Measurements on SrO2 (I4/mmm) find a density of 4.7 g/cm³ (tetragonal). r²SCAN+U+rVV10 gives SrO2 (I4/mmm) a crystal density of 4.83 g/cm3.

r²SCAN gives Hf4Zr3SbO16 (P1) a crystal density of 8.22 g/cm3, an energy above the lowest-energy combination of other phases of 67 meV atom⁻¹ and an energy of cohesion of 7.20 eV/atom.

r²SCAN predicts that HfGe<sub>2</sub> (C2/m) has a crystal density of 9.67 g/cm3, an energy of cohesion of 5.06 eV/atom and a total density of states (TDOS) at E<sub>F</sub> of 0.518 per eV per atom.

r²SCAN predicts that Pt<sub>2</sub>AgO<sub>6</sub> (P4<sub>2</sub>/mnm) has a crystal density of 9.77 g/cm3, an energy above the lowest-energy combination of other phases of 136 meV atom⁻¹, an energy of cohesion of 3.81 eV/atom and a total density of states (TDOS) at E<sub>F</sub> of 0.69 per eV per atom.

r²SCAN+U+rVV10 predicts that CuCr2O7 (P21) has a crystal density of 3.24 g/cm3 and an energy above the lowest-energy combination of other phases of 61 meV atom⁻¹.

r²SCAN+rVV10 gives RbCs<sub>6</sub>SiAs<sub>7</sub>S<sub>15</sub> (P1) a crystal density of 3.36 g/cm3, an energy above the lowest-energy combination of other phases of 31 meV atom⁻¹ and an energy of cohesion of 3.41 eV/atom.

GGA-PBEsol predicts that Ta<sub>4</sub>ZrHf<sub>2</sub>N<sub>8</sub> (P2/m) has a crystal density of 12.49 g/cm3, an energy above the lowest-energy combination of other phases of 56 meV atom⁻¹ and a total density of states (TDOS) at E<sub>F</sub> of 0.07 per eV per atom.

r²SCAN gives ordered Cs<sub>0.125</sub>K<sub>0.875</sub>Si (Pa-3) a crystal density of 1.91 g/cm3, an energy above the lowest-energy combination of other phases of 34 meV atom⁻¹ and an energy of cohesion of 2.86 eV/atom.

GGA-PBEsol predicts that MgCs<sub>2</sub>S<sub>3</sub> (P-1) has a crystal density of 3.36 g/cm3 and an energy above the lowest-energy combination of other phases of 44 meV atom⁻¹.

r²SCAN+rVV10 predicts that La<sub>2</sub>BaSiO<sub>3</sub>N<sub>2</sub> (P4/mbm) has a crystal density of 6.45 g/cm3, an energy above the lowest-energy combination of other phases of 62 meV atom⁻¹ and an energy of cohesion of 6.38 eV/atom.

r²SCAN predicts that Hf<sub>5</sub>Hg<sub>4</sub>N<sub>4</sub> (R-3m) has a crystal density of 13.70 g/cm3, an energy above the lowest-energy combination of other phases of 177 meV atom⁻¹, an energy of cohesion of 5.10 eV/atom and a total density of states (TDOS) at E<sub>F</sub> of 0.28 per eV per atom.

r²SCAN+rVV10 predicts that SiBCP (Pmn21) has a crystal density of 3.10 g/cm3 and an energy of cohesion of 5.92 eV/atom.

r²SCAN predicts that Mo<sub>6</sub>CsS<sub>12</sub> (P-1) has a crystal density of 3.68 g/cm3, an energy above the lowest-energy combination of other phases of 80 meV atom⁻¹, an energy of cohesion of 4.61 eV/atom and a total density of states (TDOS) at E<sub>F</sub> of 0.31 per eV per atom.

r²SCAN predicts that Fe<sub>2</sub>YbGe<sub>2</sub> (I4/mmm) has a crystal density of 8.52 g/cm3, an energy above the lowest-energy combination of other phases of 4 meV atom⁻¹ and a total density of states (TDOS) at E<sub>F</sub> of 0.95 per eV per atom.

r²SCAN+rVV10 gives Mg8TcCd8Sn15As32 (P-4) a crystal density of 5.08 g/cm3, an energy above the lowest-energy combination of other phases of 34 meV atom⁻¹, an energy of cohesion of 3.10 eV/atom and a total density of states (TDOS) at E<sub>F</sub> of 0.00 per eV per atom.

r²SCAN gives Y<sub>4</sub>Pb<sub>2</sub>N<sub>3</sub> (P-3m1) a crystal density of 7.70 g/cm3, an energy of cohesion of 5.41 eV/atom and a total density of states (TDOS) at E<sub>F</sub> of 0.32 per eV per atom.